DFT results

(10-10) Ca2 In6 Mg1 surface in P-3m1, 11.1 Å film
functional: HSE06
work function Φ: 3.5 eV

Ti3Pd7 in C2/m, (100) surface, 6.9 Å film
functional: r²SCAN+SOC
work function Φ: 3.6 eV

SrScSn, (100) film, about 7 Å thick (on the ordered crystal's own axes), with Zr for the outermost Sc
functional: HSE06
work function Φ: 3.5 eV

(010) La5 Ru1 Sn2 surface in Pbam, 18.7 Å film
functional: HSE06
work function Φ: 2.8 eV

ScCuIn in P63/mmc, (11-20) surface, 4.5 Å film
functional: r²SCAN+SOC
work function Φ: 4.2 eV

YZrP2 in R-3m, (10-10) surface, 7.7 Å film
functional: PBEsol
work function Φ: 3.9 eV

(101) Ir2 Sc3 Zn1 surface in P4/mmm, 6.1 Å film
functional: HSE12
work function Φ: 3.5 eV

PtPd8Sn2, (001) film, about 12 Å thick (on the ordered crystal's own axes), with Cu for the outermost Pd
functional: r²SCAN
work function Φ: 4.4 eV